Q: What does MEAM (force field) give for an intermetallic MnFeCo(100) slab [I4mm] (4.2 Å thick layer)?
A: The surface energy is 2.10 J/m2.

Q: What does RPBE give for V_Al (q = 0) (site 1 of 3) in ordered In0.5Al1.5O3 [Cm] (30 atoms per supercell)?
A: The net spin moment of the cell is 3 μB and the largest spin moment on one atom is 0.679 μB.

Q: What does DFT-r2SCAN give for a Si2CGe(11-20) slab [P3m1] (8.6 Å thick layer)?
A: The surface energy is 0.32 J/m2.

Task: estimate the DFT-r2SCAN result for a freestanding sheet of BiAsSeTe2 [R3m] (1L nanosheet).
Answer: calculated smallest direct gap 1.167 eV

Task: estimate the DFT (LDA) result for V_La (q = 0) (site 2 of 3) in La4Se3O4 [Amm2] (33-atom cell, chemical potentials of the pure elements) (remark: doubtful: it includes the strain energy of another functional's geometry).
Answer: formation energy 10.28 eV

Task: estimate the DFT-PBEsol result for intermetallic MnFe2Co2 [C2/m].
Answer: volume 11.0 Å³/atom

Q: What does DFT (LDA) give for the (100) surface of TiSi [Cmmm] (3.6 Å film) (remark: doubtful)?
A: The density of states within about 0.2 eV of the Fermi level is 1.052 states/eV per atom.

Task: estimate the DFT-PBE result for lithium gallium sulfide (LiGaS2) [I-42d].
Answer: lattice constant a 5.635 Å, lattice constant c 10.45 Å, density 2.817 g/cm³, mean distance to the nearest neighbour 2.353 Å and shortest distance between two atoms 2.322 Å
Experiment gives LiGaS2 (Pna21) a density of 2.94 g/cm³ (calculated X-ray density).